Simulation summary

harmonic transition-state theory on RPBE//rev-vdW-DF2 run on loss of one H atom from adsorbed RuO(OH) to the surface, forming RuO2* and H*, on Al-terminated RuAl(100) finished: lg(k_fwd/s⁻¹) at 200 °C = 2.5, lg(k_fwd/s⁻¹) at 300 °C = 4.3, lg(k_fwd/s⁻¹) at 400 °C = 5.6, lg(k_rev/s⁻¹) at 300 °C, site-normalised, unit coverages = 3.6
harmonic transition-state theory on RPBE//rev-vdW-DF2 run on the reaction SiBr2N(CH3)2* → N(CH3)2* + SiBr2* on Si-terminated TaSi2(10-12) finished: lg(k_fwd/s⁻¹) at 200 °C = 4.6, lg(k_fwd/s⁻¹) at 300 °C = 6.2, lg(k_fwd/s⁻¹) at 400 °C = 7.2, lg(k_rev/s⁻¹) at 300 °C, site-normalised, unit coverages = 8.2
harmonic transition-state theory on RPBE//rev-vdW-DF2 run on reaction Mo(PhEt)* + O* → Mo(cyclo[C(CHCH3)CHCHCHCHCH])* + OH* on Mo(110), PhEt: ethylbenzene finished: log10 of the forward rate constant in s⁻¹ at 200 °C, per site at unit coverages = -1.8, log10 of the forward rate constant in s⁻¹ at 300 °C, per site at unit coverages = 0.8, log10 of the forward rate constant in s⁻¹ at 400 °C, per site at unit coverages = 2.6, lg(k_rev/s⁻¹) at 300 °C, site-normalised, unit coverages = 9.7
harmonic transition-state theory on r2SCAN+rVV10//rev-vdW-DF2 run on CH3C(CH)O(ads) → CH3CCH(ads) + O(ads) on NiSi(111) with mixed Ni/Si termination (remark: the same calculation in rev-vdW-DF2 missed its lab check on barriers) finished: lg(k_fwd/s⁻¹) at 200 °C = -0.2, lg(k_fwd/s⁻¹) at 300 °C = 2.0, lg(k_fwd/s⁻¹) at 400 °C = 3.5, lg(k_rev/s⁻¹) at 300 °C, site-normalised, unit coverages = -5.7
harmonic transition-state theory on rev-vdW-DF2 run on elementary step RuO2* → RuO* + O* on C-covered Ru(0001) with 3.9 preadsorbed C atoms per nm², 1.02 nm² cell (remark: this method missed its lab check on clean surfaces' barriers; the search may have missed a lower arrangement of the layer) finished: lg(k_fwd/s⁻¹) at 200 °C = 9.2, lg(k_fwd/s⁻¹) at 300 °C = 9.9, lg(k_fwd/s⁻¹) at 400 °C = 10.4
harmonic transition-state theory on optB88-vdW//rev-vdW-DF2 run on F atom transfer from adsorbed SiF2 to the Si-terminated (112) surface of tetragonal MoSi2, leaving SiF* (remark: the same calculation in rev-vdW-DF2 missed its lab check on barriers; the surface itself rearranges) finished: lg(k_fwd/s⁻¹) at 200 °C = 4.9, lg(k_fwd/s⁻¹) at 300 °C = 6.2, lg(k_fwd/s⁻¹) at 400 °C = 7.1, lg(k_rev/s⁻¹) at 300 °C, site-normalised, unit coverages = 5.7, log10 γ at 300 °C, γ = reaction probability per gas-surface collision = 0.0
harmonic transition-state theory on r2SCAN+rVV10//rev-vdW-DF2 run on W(CH3)2(CH)* → W(CH3)2* + CH* on W(110) (remark: the same calculation in rev-vdW-DF2 missed its lab check on barriers; the saddle has no imaginary mode on a rigid slab; the barrier may be too low, as DFT didn't follow the whole path) finished: lg(k_fwd/s⁻¹) at 200 °C = 7.8, lg(k_fwd/s⁻¹) at 300 °C = 8.6, lg(k_fwd/s⁻¹) at 400 °C = 9.1, lg(k_rev/s⁻¹) at 300 °C, site-normalised, unit coverages = 4.2
harmonic transition-state theory on optB88-vdW//rev-vdW-DF2 run on loss of one H atom from adsorbed CH2CH to the Ir(111) surface, leaving C2H2* and H* (remark: the same calculation in rev-vdW-DF2 missed its lab check on barriers) finished: lg(k_fwd/s⁻¹) at 200 °C = 9.5, lg(k_fwd/s⁻¹) at 300 °C = 10.2, lg(k_fwd/s⁻¹) at 400 °C = 10.6, lg(k_rev/s⁻¹) at 300 °C, site-normalised, unit coverages = 6.6